DFT results

| Crystal | Case | Functional | Remark | Result |
|---|---|---|---|---|
| amorphous WO3 | reaction W-O + H2S → W-SH + H-O of one molecule with one W-O bond, at one 1.81 Å bond picked as typical, with the attacked W bonded to 4 O, and the leaving O to 2 W at an angle of 124° to the bond | r2SCAN+rVV10 | a learned potential made the glass; its cells are open ones, with large voids | zero-point shift in the energy of the molecular precursor state at the bond (free gas and empty glass as reference) 0.10 eV |
| non-crystalline ZrO$_2$ | reaction Zr-O + HBr → Zr-Br + H-O of one molecule with one Zr-O bond, local geometry of one site selected for a low transition state: Zr–O 1.96 Å, Zr–O–Zr 146°, 6 O nearest neighbours at the attacked Zr, 2 Zr at the leaving O | r2SCAN+rVV10 | a learned potential made the glass; other bonds change too | zero-point shift in the energy of the molecular precursor state at the bond (free gas and empty glass as reference) 0.09 eV; ZPE correction to the barrier measured from the separated reactants (free gas and empty glass) 0.04 eV; ZPE correction to the reaction energy (from the gas-phase molecule and pristine glass) 0.18 eV |
| amorphous SiCN:H with a hydrogen content of 21 at.% (simulation cell Si$_{46}$N$_{32}$C$_{26}$H$_{28}$) | reaction Si-H + H2 → Si-H + H2 of one molecule with one Si-H bond, at a single Si–H bond (length 1.46 Å) picked for a low-lying product, the Si attacked having 1 H, 2 N and 1 C bonded and the H leaving having 1 Si | r2SCAN+rVV10 | the glass is a bond-switching model; this glass's gap and easiest reactions may be those of defects | zero-point shift in the energy of the molecular precursor state at the bond (free gas and empty glass as reference) 0.03 eV |
| amorphous GeSe | reaction Ge-Se + CH3OH → Ge-OCH3 + H-Se of one molecule with one Ge-Se bond, at one 2.58 Å bond picked as typical, with the attacked Ge bonded to 2 Se and 1 Ge, and the leaving Se to 3 Ge at angles of 92° and 93° to the bond | r2SCAN+rVV10 | a learned potential made the glass; includes a lasting rearrangement of the glass | zero-point shift in the energy of the molecular precursor state at the bond (free gas and empty glass as reference) 0.06 eV |
| non-crystalline La$_2$Hf$_2$O$_7$ | reaction La-O + H2O → La-OH + H-O of one molecule with one La-O bond, low-product bond of 2.5 Å, the attacked La in 7-fold O coordination, the leaving O linked to 2 Hf and 1 La at 105° and 108° to the bond | r2SCAN+rVV10 | a learned potential made the glass; other bonds change too; the energy may include a settling of the glass | zero-point shift in the energy of the molecular precursor state at the bond (free gas and empty glass as reference) 0.13 eV |
| amorphous GeSe2 | reaction Se-Se + HBr → Se-Br + H-Se of one molecule with one Se-Se bond, at one 2.35 Å bond picked as typical, with the attacked Se bonded to 1 Se and 1 Ge, and the leaving Se to 1 Se and 1 Ge at an angle of 91° to the bond | r2SCAN+rVV10 | a learned potential made the glass; includes a lasting rearrangement of the glass | zero-point shift in the energy of the molecular precursor state at the bond (free gas and empty glass as reference) 0.03 eV; ZPE correction to the barrier measured from the separated reactants (free gas and empty glass) 0.05 eV; ZPE correction to the reaction energy (from the gas-phase molecule and pristine glass) 0.05 eV |
| organosilicate glass (SiCOH) with one methyl group to three Si (modelled as Si30C10O55H30) | reaction Si-CH3 + CH3OH → Si-OCH3 + CH4 of one molecule with one Si-CH3 bond, at one 1.84 Å bond picked as typical, with the attacked Si bonded to 3 O and 1 C, and the leaving C to 3 H and 1 Si at angles of 109°, 111° and 112° to the bond | r2SCAN+rVV10 | the glass is a bond-switching model | zero-point shift in the energy of the molecular precursor state at the bond (free gas and empty glass as reference) 0.07 eV; ZPE correction to the barrier measured from the separated reactants (free gas and empty glass) -0.06 eV; zero-point vibrational energy correction to ΔE$_{rxn}$ (from the separated molecule and glass, by-product taken out to the gas phase) -0.01 eV |
| amorphous hydrogenated silicon with 10 at.% hydrogen content (simulated as H$_{12}$Si$_{108}$) | reaction Si-Si + CH3OH → Si-OCH3 + H-Si of one molecule with one Si-Si bond, at one 2.43 Å bond picked for a low product, with the attacked Si bonded to 4 Si, and the leaving Si to 4 Si at angles of 62°, 91° and 119° to the bond | r2SCAN+rVV10 | a learned potential made the glass; some cells of the glass have a lower form | zero-point shift in the energy of the molecular precursor state at the bond (free gas and empty glass as reference) 0.07 eV; ZPE correction to the reaction energy (from the gas-phase molecule and pristine glass) 0.00 eV |